Computed values

Crystal  Space group  System  Theory  Remark  Result
Mo2O3  R-3c  -2% uniaxial strain along [11-20]  PET-MAD-S 1.6 (machine-learned potential)  -  mean atomic volume 10.3 Å^3/atom
TiReSe4  Cmmm  -  RPA@r²SCAN  -  formation energy -0.46 eV/atom
Zr2AuAg3K4S8  C2  -0.8% uniaxial strain along [001]  HSE  -  computed bandgap energy 2.65 eV
PtCs4O4  C2/m  -3% biaxial strain in the (001) plane  r²SCAN  -  largest O–ligand distance in the first coordination shell 1.943 Å; out-of-plane strain ε_⊥ for the (001) orientation 2.023 %
Au3Pd2La2  C2/m  -  PET-OMAD-S (machine-learned potential)  without LO-TO splitting  highest phonon wavenumber at q = 0 (without LO–TO splitting) 172 cm^-1
Ga2Li2Se3S  Fmm2  -  PET-MAD-S 1.6 (machine-learned potential)  -  minimum optical phonon frequency ω_min at the Γ point (imaginary modes negative) -136.8 cm^-1
TiZr2Hf2S10  R3m  -  BEEF-vdW  -  density of states within about 0.4 eV of the Fermi energy 0.318 states/eV per atom
TlNaO  Pmmn  -  GGA-PBEsol  doubtful  conduction-band effective mass 0.64 m₀
Zn3SnHg2S6  P1  -3.6% uniaxial strain along [100]  GGA-PBEsol  -  E(ε) − E(0) 4.289 meV/atom; applied uniaxial stress (σ > 0 for tension) -1.586 GPa
Ga7AlN2Sb6  R3m  -  r²SCAN  -  mean atomic volume 24.4 Å^3/atom
RuY  Pm-3m  -2.25% uniaxial strain along [111]  SevenNet-l3i5 (machine-learned potential)  -  mean atomic volume 19.8 Å^3/atom
Al2ZnO4  P-42m  on the lattice of CdAl2O4  GGA-PBEsol  -  second-order elastic constant C33 131.3 GPa; second-order elastic constant C44 46.98 GPa; Poisson's ratio (Voigt–Reuss–Hill average) 0.259